crystal, system, theory, remark, diffusion jump length λ [Å], largest shift in position of a glass atom from before to after the hop [Å], energy barrier for that single jump from its higher-energy side at coarser settings [eV], "diffusion barrier of that individual hop from its more stable site, with coarser settings [eV]"
"SiOₓ glass (x = 1.75, simulated as Si40O70)", "one triplet O2 molecule, at one cell's bottleneck, in a ring of 7 Si and 6 O atoms, centred 2.16 Å from the nearest atom of the undisturbed glass, closest contact O to O 2.48 Å", r2SCAN+rVV10, the glass is a bond-switching model; the search can miss sites where the gas takes an electron or reacts, 5.9, 0.1, 1.00, 1.15
glassy GeSe2, "one triplet O2 molecule, at the limiting aperture of a single model cell, centered 2.06 Å from the closest atom of the undeformed glass, with a nearest contact of 2.94 Å from diffusant O to network Se", r2SCAN+rVV10, a learned potential made the glass; the search can miss sites where the gas takes an electron or reacts, 6.3, 0.9, 0.11, 0.68